Calculated properties

Q: What does rev-vdW-DF2 give for the reaction (MeCp)* → cyclo[C(CH3)CHCCHCH]* + H* on Al-terminated D023-ZrAl3(110)?
A: The breaking C-H bond distance at the TS is 1.68 Å, the TS imaginary mode frequency with a frozen slab (absolute value) is 963 cm⁻¹, the total net Bader charge of the adsorbed species in the TS geometry is -1.89 e and the ZPE correction to the forward barrier is -0.21 eV.

Q: What does optB88-vdW//rev-vdW-DF2 give for HCOOH* + Cl* → HCOO* + HCl* on Mo(321) predosed to 7.2 Cl per nm² (1.11 nm² cell) (remark: not checked against measurements; the layer rearranges into a higher form than its reference, and a lower one may exist)?
A: The reaction energy with each species adsorbed separately is 1.12 eV.

Q: What does CCSD(T)//ωB97X-D3(BJ) give for AlCl3 + CH3C(O)OH → Al(CH3C(O)O)Cl2 + HCl (protonolysis, gas phase) (remark: the same calculation in ωB97M-V missed its lab check on activation energies)?
A: The ΔH‡ (298 K, singlet path, vs. separated reactants) is -34.2 kJ mol⁻¹.

Q: What does r2SCAN on r2SCAN+rVV10 geometries give for iodine-doped 2H-MoSe$_2$ (P63/mmc) at a doping level of 6.7×10²⁰ atoms/cm³ (2.08% Se-site substitution) (bulk layered crystal, periodic array of neutral dopants, at the undoped r2SCAN+rVV10 lattice, no spin-orbit coupling) (remark: not checked against measurements)?
A: The Fermi energy measured from the bottom of the conduction band for rigid filling of the undoped host bands with as many electrons is 0.132 eV and the g(E$_F$) of the undoped host in the rigid-band model at equal electron concentration is 8.1e+21 per eV per cm³.

Task: estimate the DD-PBE0 on HSE06 geometries result for the complex formed by a Ta substitutional on Hf and an Y substitutional on Hf in o-hafnium(IV) oxide (#29) (charge -1, spin 1/2, about C1 symmetry, nucleus: Hf with 7 O at 2.04 to 2.23 Å, 3.45 Å from the atom with the most spin) (remark: the electron may be partly the host's own).
Answer: Voronoi spin population of the atom 0.006 electrons

Q: What does r2SCAN+rVV10 give for the band of the bend of OH bonded to Si (mixed with the motion of the slab's own bonds; the higher in wavenumber of 2 such; one mode per cell) at the reacting site before the step O-H* + SiMe3Cl → O-SiMe2Cl* + CH4 on amorphous SiO2 with 4.1 OH per nm² (1.5 nm² cell) (remark: not checked against measurements; one small patch, and a learned potential made the glass; less sure, as it couples to atoms that were held)?
A: The out-of-plane IR intensity per cell is 79 km/mol.

Task: estimate the r2SCAN on HSE06 geometries result for a Ge substitutional on Y in cubic yttrium sesquioxide (#206) (charge 0, spin 1/2, on the Y site with 6 O at a mean 2.28 Å, about C3 symmetry, nucleus: Y with 6 O at 2.24 to 2.35 Å, 3.79 Å from the atom with the most spin, mean of 3 alike) (remark: this charge is never the stable one; the isotropic part lacks core polarization).
Answer: A$_{iso}$(⁸⁹Y) -5.95 MHz and anisotropic ⁸⁹Y hyperfine parameter b (A∥ = a + 2b) -0.67 MHz

Task: estimate the rev-vdW-DF2//r2SCAN+rVV10 result for the reaction As(CH3)3(g) → As(CH3)2* + CH3* (dissociative adsorption; As(CH3)2 goes to the As atom and CH3 to the In atom) at two bonded surface atoms (bare In and bare As) on clean InAs (110) (1.57 nm² cell) (remark: r2SCAN+rVV10 missed its lab check on barriers; a lower path may exist).
Answer: activation barrier relative to the adsorbed state 2.22 eV, apparent barrier referenced to separated reactants 1.35 eV and reverse barrier height E$_b$,rev 2.02 eV